Sb₃Al₂P₄As (space group R3m) by DFT (r2SCAN) → enthalpy of formation -0.09 eV/atom
Ge₂As₂Te₅ (space group P-3m1), +1.5% strain along the [0001] axis, no transverse cell relaxation by rev-vdW-DF2 → strain-induced change in total energy 0.820 meV atom⁻¹, applied uniaxial stress (σ > 0 for tension) 0.635 GPa
chromium bismuth telluride CrBi₄Te₇ (space group C2/m) by DFT-PBEsol → shortest Te–X distance (X in the first shell) 2.693 angstrom, longest Te bond length in the first coordination shell 3.329 angstrom
VPt₃Se₆Te₂ (space group P3m1), -1% [11-20] uniaxial strain by HSE06+D3(BJ) → computed band gap 0.00 eV
intermetallic Ti₂PtAl₃ (space group R-3m) by hybrid DFT (HSE06) → computed band gap 0.00 eV
cesium rhodium oxide Cs₃RhO₄ (space group I4/mmm) by vdW-DF2 → DOS within ~0.2 eV of E_F 0.444 states/eV per atom, spin polarization near the Fermi level 99.59 %, largest local spin magnetic moment μ_spin 0.915 μ_B
ε-FeSi (space group P2₁3), +1.5% [110] uniaxial strain by DFT-PBEsol → strain-induced change in total energy 2.714 meV atom⁻¹, applied uniaxial stress (σ > 0 for tension) 5.443 GPa
In2B4PSb5 (space group P3m1) by DFT (r2SCAN) → DOS within ~0.4 eV of E_F 0.280 states/eV per atom
intermetallic Pt₅Al (space group Cmmm) by EAM (force field) → bulk modulus K 256 GPa
lanthanum scandium zinc nitride LaSc₂ZnN (space group P4/mmm) by DFT-PBEsol → density 5.248 g/cc, ⟨d_NN⟩ 2.452 angstrom, a-axis length 4.430 angstrom, c lattice constant 4.969 angstrom, mean distance between the lanthanum site and the 2 closest atoms 2.485 angstrom
AlGeTaO₆ (space group P4₂nm) by DFT (r2SCAN) → CBM effective mass 0.75 mₑ
C₃₀H₃₂N₂O₂ (space group P-1), external pressure of 3 GPa by r2SCAN+D3(BJ) (remark: doubtful: two programs disagree under rVV10) → lattice parameter b 7.854 angstrom, volume change -12.99 %
SrCu2S2 (space group I4/mmm) by hybrid DFT (HSE06) → computed band gap 2.05 eV
intermetallic HfIr (space group P4/mmm) by DFT-PBEsol → θ_D from elastic constants 252.1 K
intermetallic Ta₅Bi (space group Cmmm) by DFT (r2SCAN) → density 16.30 g/cc, ⟨d_NN⟩ 2.862 angstrom, a-axis length 4.643 angstrom, lattice parameter b 13.75 angstrom, c lattice constant 3.556 angstrom, mean distance between the tantalum site and the 12 closest atoms 3.026 angstrom
As₂SO₂ (space group C2), ε_biax = +4.5% in the (001) plane, all other strains zero by HSE12 → computed E_g^dir 4.225 eV
barium cobalt osmium oxide Ba₂CoOsO₆ (space group I4/mmm) by DFT-PBEsol (remark: not the ground state) → a-axis length 5.637 angstrom, c lattice constant 7.947 angstrom, density 8.152 g/cc, ⟨d_NN⟩ 2.119 angstrom
Ga₄Ge₄Te₃S (space group Pm) by HSE06+D3(BJ) → computed band gap 0.96 eV
C₆N₆O₃ (space group P2₁), external pressure of 6 GPa by r2SCAN+D3(BJ) → longest N bond length in the first coordination shell 1.376 angstrom, volume change -20.16 %
POCl₃ (space group Pmn2₁), external pressure of 4.5 GPa by mBJ → absorption edge at α = 10 μm⁻¹ 6.685 eV, optical reflectivity at a wavelength of 589 nm 6.631 %, 589 nm refractive index 1.694, extinction coefficient κ (λ = 589 nm) 0.000, 193 nm refractive index 2.006, extinction coefficient κ (λ = 193 nm) 0.105
plutonium silicide PuSi₃ (space group Pm-3m) by DFT-PBEsol (remark: not the ground state) → density 8.603 g/cc, ⟨d_NN⟩ 2.819 angstrom, a-axis length 3.987 angstrom, mean distance between the silicon site and the 12 closest atoms 2.819 angstrom
ordered Hf₀.₅Zr₀.₅Ni₂ (space group P-3m1) by HISS → DOS within ~0.4 eV of E_F 0.502 states/eV per atom
HgSnGePAs (space group Pm) by DFT (r2SCAN) → mean distance between the mercury site and the 4 closest atoms 2.949 angstrom
4H-SiC by GLLB-SC → CBM effective mass 0.36 mₑ [measured: electron mass = 0.4 m_e (4H, per valley with 3 valleys, used for Richardson constant on (0001))]